Ga2S3 (Cm) (at 600 K) was studied in r2SCAN+rVV10, where its third- to second-order force ratio F3/F2 in percent at classical thermal displacements equals 25, its four-phonon share of heat-carrying phonon scattering in per cent equals 20 and its percent of lattice heat conduction due to interband phonon tunneling equals 4. Within r2SCAN meta-GGA, Co2Ge (Pnma) (at 300 K) is found to have a third- to second-order force ratio F3/F2 in percent at classical thermal displacements of 19, a four-phonon share of heat-carrying phonon scattering in per cent of 7 and a percent of lattice heat conduction due to interband phonon tunneling of 9. Sr3SbN (P63/mmc, no. 194) (at 300 kelvin) was studied in r2SCAN+rVV10, where its third- to second-order force ratio F3/F2 in percent at classical thermal displacements equals 15, its four-phonon share of heat-carrying phonon scattering in per cent equals 15 and its percent of lattice heat conduction due to interband phonon tunneling equals 5. Within r2SCAN+rVV10, Ag3VSe4 (P-43m) (at 300 K) is found to have a third- to second-order force ratio F3/F2 in percent at classical thermal displacements of 22, a four-phonon share of heat-carrying phonon scattering in per cent of 42 and a percent of lattice heat conduction due to interband phonon tunneling of 7. GeO (germanium(II) oxide) (Pmn21, no. 31) (at 300 kelvin) was studied in r2SCAN+rVV10, where its third- to second-order force ratio F3/F2 in percent at classical thermal displacements equals 17, its four-phonon share of heat-carrying phonon scattering in per cent equals 14 and its percent of lattice heat conduction due to interband phonon tunneling equals 1. Cu2GaAlTe4 (I-4, no. 82) (at 300 kelvin) was studied in r2SCAN+rVV10, where its third- to second-order force ratio F3/F2 in percent at classical thermal displacements equals 21, its four-phonon share of heat-carrying phonon scattering in per cent equals 17 and its percent of lattice heat conduction due to interband phonon tunneling equals 1. Mg2ZnF6 (P-3m1, no. 164) (at 600 kelvin) was studied in r2SCAN meta-GGA, where its third- to second-order force ratio F3/F2 in percent at classical thermal displacements equals 28, its four-phonon share of heat-carrying phonon scattering in per cent equals 12 and its percent of lattice heat conduction due to interband phonon tunneling equals 39. thiospinel MnSc2S4 (at 300 kelvin) was studied in r2SCAN meta-GGA, where its third- to second-order force ratio F3/F2 in percent at classical thermal displacements equals 19, its four-phonon share of heat-carrying phonon scattering in per cent equals 6 and its percent of lattice heat conduction due to interband phonon tunneling equals 4. Within r2SCAN+rVV10, NiGa2Te4 (P1, no. 1) (at 300 kelvin) is found to have a third- to second-order force ratio F3/F2 in percent at classical thermal displacements of 21, a four-phonon share of heat-carrying phonon scattering in per cent of 10 and a percent of lattice heat conduction due to interband phonon tunneling of 2. TaVO5 (P4/n, no. 85) (at 300 kelvin) was studied in r2SCAN meta-GGA, where its third- to second-order force ratio F3/F2 in percent at classical thermal displacements equals 14, its four-phonon share of heat-carrying phonon scattering in per cent equals 10 and its percent of lattice heat conduction due to interband phonon tunneling equals 7. Nb2Ru3Sn2 (R3m, no. 160) (at 600 kelvin) was studied in r2SCAN meta-GGA, where its third- to second-order force ratio F3/F2 in percent at classical thermal displacements equals 18, its four-phonon share of heat-carrying phonon scattering in per cent equals 6 and its percent of lattice heat conduction due to interband phonon tunneling equals 4. Within r2SCAN meta-GGA, Cu2ZnSnS4 (copper zinc tin sulfide) (P-42m, no. 111) (at 300 kelvin) is found to have a third- to second-order force ratio F3/F2 in percent at classical thermal displacements of 22, a four-phonon share of heat-carrying phonon scattering in per cent of 18 and a percent of lattice heat conduction due to interband phonon tunneling of 1. Sr2CoUO6 (P21/c) (at 300 K) was studied in r2SCAN+U, where its third- to second-order force ratio F3/F2 in percent at classical thermal displacements equals 14, its four-phonon share of heat-carrying phonon scattering in per cent equals 7 and its percent of lattice heat conduction due to interband phonon tunneling equals 14. Sc2Se3 (scandium(III) selenide) (R-3m, no. 166) (at 600 kelvin) was studied in r2SCAN+rVV10, where its third- to second-order force ratio F3/F2 in percent at classical thermal displacements equals 28, its four-phonon share of heat-carrying phonon scattering in per cent equals 11 and its percent of lattice heat conduction due to interband phonon tunneling equals 5. CuSnIrS4 (Imma, no. 74) (at 300 kelvin) was studied in r2SCAN meta-GGA, where its third- to second-order force ratio F3/F2 in percent at classical thermal displacements equals 15, its four-phonon share of heat-carrying phonon scattering in per cent equals 13 and its percent of lattice heat conduction due to interband phonon tunneling equals 3. RbSnIO6 (P6322, no. 182) (at 600 kelvin) was studied in r2SCAN meta-GGA, where its third- to second-order force ratio F3/F2 in percent at classical thermal displacements equals 19, its four-phonon share of heat-carrying phonon scattering in per cent equals 17 and its percent of lattice heat conduction due to interband phonon tunneling equals 10.